Simulation summary

[HSE06 hybrid DFT] Au8CdCu5Zn2 (space group P-1, triclinic), intermediate pair: N(E) within ~0.4 eV of EF = 0.247 states/eV per atom
[vdW-DF-cx] CrCo5As (space group P4/mmm, tetragonal) (remark: doubtful): N(E) within ~0.4 eV of EF = 1.098 states/eV per atom, spin polarisation near the Fermi level = -31.93 %, largest on-site spin moment = 0.858 μ_B
[r2SCAN meta-GGA] MgRhSb (space group F-43m): N(E) within ~0.4 eV of EF = 0.567 states/eV per atom
[TM] MgZn2-type YbOs2, calcium on the ytterbium site, substituted fraction x = 1/12: N(E) within ~0.4 eV of EF = 0.952 states/eV per atom